DFT results

Formula, Symmetry, System, Method, Remark, Result
Sc2PSe, No. 166, -, r2SCAN, -, volume 19.6 Å³ per atom
In5AlAs6, No. 5, "neutral In monovacancy (site 1 of 5), 36-atom cell, from the pure elements", LDA, doubtful: it includes the strain energy of another functional's geometry, defect formation energy 3.60 eV
(1 1 0)-oriented CoPtNi2Al4 surface, No. 99, 6.1 Å film, r2SCAN, -, density of states within about 0.2 eV of the Fermi level 0.388 states/eV per atom; spin polarisation near the Fermi level 0.10 %; largest spin moment on one atom 1.224 μB
Ag2Cu3Al8, Cmmm, "(110) surface, 6.8 Å film", HSEsol, -, work function 4.47 eV
BaN3Cl, No. 11, -, HSE06, -, energy of formation -0.95 eV per atom
ZrMoTiSe3Te3, No. 8, -, LDA, doubtful: it includes the strain energy of another functional's geometry, energy of formation -0.72 eV per atom
Ca3LaGe2, Pmc21, -, HISS, -, density of states within about 0.4 eV of the Fermi level 0.558 states/eV per atom
CdIn2SnAs3P, No. 8, -, r2SCAN, -, bulk modulus 59 GPa
SnSbTe3, No. 11, "2D sheet, 2 layers", r2SCAN+SOC, -, density of states within about 0.2 eV of the Fermi level 0.475 states/eV per atom
In3Ga2P2Sb3, No. 5, "neutral P antisite on the Sb site (site 1 of 2), 30-atom cell", r2SCAN, -, calculated widest gap near the Fermi level 0.428 eV; calculated gap between filled and empty levels 0.428 eV
Fe5CoGe6, No. 10, "substitutional Si impurity at the Ge site (next to 2 Co and 4 Fe), 1 in 12", PBEsol, -, density of states within about 0.4 eV of the Fermi level 0.786 states/eV per atom; spin polarisation near the Fermi level -50.96 %; net spin moment of the cell 11.73 μB; largest spin moment on one atom 1.429 μB
Pt5Se8Te2, No. 156, -, r2SCAN+D3(BJ), -, density of states within about 0.4 eV of the Fermi level 0.293 states/eV per atom
GeSi3C3Sn, No. 156, -, r2SCAN, -, density of states within about 0.4 eV of the Fermi level 0.114 states/eV per atom
CaBi2ZrO6, No. 146, "neutral O monovacancy (2-fold site), 30-atom cell, from the pure elements", PBEsol, -, defect formation energy 4.62 eV
Co3PdNi2, No. 187, "neutral Co monovacancy (next to 6 Co, 3 Ni and 3 Pd), 54-atom cell", BEEF-vdW, -, density of states within about 0.4 eV of the Fermi level 1.168 states/eV per atom; spin polarisation near the Fermi level -72.93 %; largest spin moment on one atom 1.823 μB
Ag3Zn2Al6, No. 166, "substitutional Mg impurity at the Zn site, 1 in 8", r2SCAN, -, lattice constant a 2.892 Å; lattice constant c 73.69 Å; mean distance from the doped site to its 12 nearest neighbours 2.867 Å; change in volume per atom 0.816 %
VSnPt2Se8, P2/m, -, r2SCAN+rVV10, -, lattice constant a 6.549 Å; lattice constant b 3.711 Å; lattice constant c 10.81 Å
(1 0 0)-oriented InGaPSb surface, No. 25, 6.3 Å film, r2SCAN, -, surface energy 0.54 J/m²
Pt3S4Te2, No. 12, -, SCAN+rVV10, -, calculated widest gap near the Fermi level 0.478 eV; calculated gap between filled and empty levels 0.478 eV
(0 1 0)-oriented PbCuF4 surface, No. 12, 5.7 Å film, LDA+U, doubtful: it includes the strain energy of another functional's geometry, surface energy 0.55 J/m²
(1 0 1)-oriented BeCu2I4 surface, No. 121, 10.5 Å film, WC, -, ionization potential 5.33 eV
(1 0 0)-oriented Sn3TeSe3 surface, No. 11, 8.8 Å film, r2SCAN+rVV10, -, calculated band gap 0.00 eV
Cs4HCl2Br, No. 10, "substitutional Ba impurity at the Cs site (next to 2 Br, 3 Cl and 1 H), 1 in 16", vdW-DF, -, calculated widest gap near the Fermi level 3.215 eV; calculated gap between filled and empty levels 0.000 eV
WCr2BiO8, No. 65, "neutral Cr monovacancy, 24-atom cell", PBEsol+DMFT, -, largest lasting moment of a d shell in the paramagnet 2.771 μB; largest instantaneous moment of a d shell 2.993 μB
Ti2MoCu, Fm-3m, "(110) surface, 6.5 Å film", HSEsol, -, calculated band gap 0.00 eV
Ag2AlGaTe4, No. 4, -, HSE06, -, mean distance from Ga to its 4 nearest neighbours 2.645 Å; mean distance from Al to its 4 nearest neighbours 2.636 Å
(11-20)-oriented V2AlN surface, No. 194, 7.1 Å film, PBEsol, -, density of states within about 0.2 eV of the Fermi level 0.828 states/eV per atom
PtPdGe, No. 129, -, PBEsol, -, volume 15.2 Å³ per atom
(0 1 0)-oriented TiWNi2Si2 surface, No. 11, 3.6 Å film, HSE06, -, calculated band gap 0.00 eV
In2MnZr2S6, C2/m, "Pb substituting for In, 1 in 6", r2SCAN+rVV10, not the ground state, net spin moment of the cell 14.02 μB; largest spin moment on one atom 4.400 μB
(1 0 0)-oriented In4AlAsSb4 surface, No. 44, 9.0 Å film, HSE06, -, surface energy 0.46 J/m²
Hf4O, No. 221, -, r2SCAN+SOC, -, density of states within about 0.4 eV of the Fermi level 0.673 states/eV per atom